DFT results

r2SCAN predicts that LiSc2SbO6 (space group R3) has a formation energy of -2.82 eV per atom.
r2SCAN+rVV10 gives CaSnF6 (space group Fm-3m) a formation energy of -3.34 eV per atom.
r2SCAN gives hexagonal HfRuSi (space group P-62m) a formation energy of -0.98 eV per atom.
BEEF-vdW predicts that orthorhombic CaCu4Al (space group Cmmm) has a formation energy of -0.22 eV per atom.
r2SCAN+U predicts that orthorhombic FeF2 (iron difluoride) (space group Pbca) has a formation energy of -2.48 eV per atom. Measurements on FeF2 (P42/mnm) find a formation enthalpy of -705.8 kJ/mol (298.15 K).
r2SCAN gives hexagonal AcPO4 (space group P6222) a formation energy of -3.29 eV per atom.
r2SCAN predicts that rhombohedral Bi6MoO12 (space group R-3) has a formation energy of -1.48 eV per atom.
r2SCAN predicts that orthorhombic Hf2N2Se (space group Immm) has a formation energy of -1.86 eV per atom.
r2SCAN+rVV10 predicts that 2H-cadmium diiodide (space group P-3m1) has a formation energy of -0.71 eV per atom. When CdI2 (P-3m1) is measured, the formation enthalpy is -48 kcal/mol (CdI2 type, 298 K).
r2SCAN gives tetragonal Zr2Ru (space group I4/mmm) a formation energy of -0.44 eV per atom.
r2SCAN+rVV10 gives Si2N2ICl (space group P21) a formation energy of -1.16 eV per atom.
r2SCAN predicts that tetragonal MoCoP (space group P4/nmm) has a formation energy of -0.47 eV per atom.